Compound, Space group, Case, Method, Result
Bi4LiPt3Sr2, P-4m2, -, HSE06, "near-Fermi-level density of states (DOS, window half-width ≈ 0.2 eV) 0.307 states/eV per atom"
ScLaO2Se, Cmcm, +1.2% axial strain in the [100] direction, PBEsol, elastic strain energy 1.041 meV atom⁻¹; uniaxial stress σ (positive in tension) 1.679 GPa